Calculated properties

Zn-site Tm in monoclinic MgZn2Te3 in Cc, #9 (site 4a at 0.0 0.25 0.5, in the growth that favours it most) was studied in r2SCAN+rVV10 with HSE06 band edges, where its formation energy in the +1 charge state with the Fermi level at the valence band maximum equals 0.15 eV, its formation energy in the 0 charge state with the Fermi level at the valence band maximum equals 2.51 eV, its formation energy in the -1 charge state with the Fermi level at the valence band maximum equals 4.15 eV, its formation energy in the -2 charge state with the Fermi level at the valence band maximum equals 7.07 eV and its formation energy in the -3 charge state with the Fermi level at the valence band maximum equals 9.43 eV.
Within r2SCAN with HSE06 band edges, O-site F in orthorhombic Bi2GeO5 in Cmc21, #36 (site 8b at 0.1 0.17 0.41, in the growth that favours it most) is found to have a formation energy in the +1 charge state with the Fermi level at the valence band maximum of -1.52 eV and a formation energy in the -1 charge state with the Fermi level at the valence band maximum of 4.17 eV.
Within r2SCAN with HSE06 band edges, a Pb-on-Na antisite defect in monoclinic NaPbB5O9 in P21/c, #14 (in the growth that favours it most) (remark: further charges may be stable) is found to have a formation energy in the +1 charge state with the Fermi level at the valence band maximum of -2.59 eV, a formation energy in the 0 charge state with the Fermi level at the valence band maximum of 1.95 eV and a formation energy in the -1 charge state with the Fermi level at the valence band maximum of 7.02 eV.
Within r2SCAN with HSE06 band edges, interstitial Sr in SrLa2O4 in Fd-3m (in the growth that favours it most) (remark: further charges may be stable) is found to have a formation energy in the +2 charge state with the Fermi level at the valence band maximum of -6.49 eV.